DFT results

Ba3Sc2Bi4 [C2/m], -1.5% biaxial strain in the (100) plane / DFT (PBEsol) / energy relative to the unstrained cell 3.267 meV/atom / mean in-plane stress, positive in tension -0.887 GPa
Ruddlesden-Popper Ba2SnO4, [110], [001] shear strain component = +3% / DFT (PBEsol) / energy relative to the unstrained cell 1.966 meV/atom / shear stress 1.281 GPa
Ag2Bi2ZrO4Se2 [I4/mmm], +0.75% biaxial strain in the (001) plane / PET-OMAD-S (machine-learned potential) / energy relative to the unstrained cell 1.414 meV/atom / mean in-plane stress, positive in tension 1.856 GPa
Hf4MnRh3 [#123], uniaxial [110] strain of +1.6% / PET-OMAD-S (machine-learned potential) / energy relative to the unstrained cell 2.047 meV/atom / uniaxial stress, positive in tension 2.552 GPa
Pd2TeSeO6 [Cm], +2% uniaxial strain along [010] / rVV10 / energy relative to the unstrained cell 1.875 meV/atom / uniaxial stress, positive in tension 1.957 GPa
Cs3NbO4 [#44], +0.75% isotropic strain within the (001) plane / DFT (PBEsol) / energy relative to the unstrained cell 0.226 meV/atom / mean in-plane stress, positive in tension 0.322 GPa
Ba3Mg6Pt3Ag2Au [#42], -1.5% isotropic strain within the (010) plane / DFT (r2SCAN) / energy relative to the unstrained cell 2.987 meV/atom / mean in-plane stress, positive in tension -1.343 GPa
TlGaF6 [#148], -1.5% isotropic strain within the (0001) plane / DFT (PBEsol) / energy relative to the unstrained cell 0.710 meV/atom / mean in-plane stress, positive in tension -0.478 GPa
Mg2SiO4 [#164], -2.4% biaxial strain in (0001), no Poisson relaxation / DFT (r2SCAN) (remark: doubtful: two programs disagree under PBEsol) / energy relative to the unstrained cell 11.65 meV/atom
ordered Ba0.75Sr0.25CuO2 [#8], +2% isotropic strain within the (010) plane / optPBE-vdW (remark: doubtful) / energy relative to the unstrained cell 5.996 meV/atom
A15 Nb3Si, uniaxial [001] strain of +2.4% / DFT (PBEsol) (remark: doubtful) / energy relative to the unstrained cell 6.325 meV/atom
ilmenite CdSnO3 [R-3], -2% uniaxial strain along [11-20] / DFT (LDA) / energy relative to the unstrained cell 2.741 meV/atom / uniaxial stress, positive in tension -3.328 GPa
Ba2Cu4Sn3Bi [#115], +2% biaxial strain in (100), no Poisson relaxation / DFT (PBEsol) / energy relative to the unstrained cell 7.953 meV/atom / mean in-plane stress, positive in tension 2.551 GPa
VGe2 [P6222], -1% biaxial strain in the (0001) plane / DFT (r2SCAN) / energy relative to the unstrained cell 3.288 meV/atom / mean in-plane stress, positive in tension -3.449 GPa
Cu2CdIn2Se5 [Cm], +1.6% biaxial strain in the (001) plane, other dimensions held / DFT (r2SCAN) / energy relative to the unstrained cell 5.056 meV/atom / mean in-plane stress, positive in tension 1.919 GPa
CdAl2O4 [#11], +2% biaxial strain in (001), no Poisson relaxation / PET-MAD-S 1.6 (machine-learned potential) / energy relative to the unstrained cell 10.61 meV/atom / mean in-plane stress, positive in tension 7.879 GPa